DFT results

Compound & System & Functional & Remark & ΔG‡ at 80 °C (maximum rise in G from the reactants or any prior minimum) [kJ mol⁻¹] & log10 of the pseudo-first-order Eyring rate constant per bond in s⁻¹ at 80 °C and 1 mol/L etchant \\
\hline
wet-etch reaction in which aqueous OH⁻ breaks the Si-Si bond of silicon modeled as a SiH(SiH3)F-SiH3 cluster & 3 additional explicit water molecules, 1 M etchant, associative mechanism & ωB97M-V/SMD//B3LYP-D4 & this method missed its lab check; the change with temperature is unreliable; rough, as its top isn't a saddle & 44.2 & 6.3 \\